triclinic C10H8N2O4Zn (P-1, triclinic) by r²SCAN+rVV10 -> carbon 2p occupation number per atom 2.7, band center ε_2p − E_VBM of occupied C states -5.40 eV, oxygen 2p occupation number per atom 4.7, band center ε_2p − E_VBM of occupied O states -3.89 eV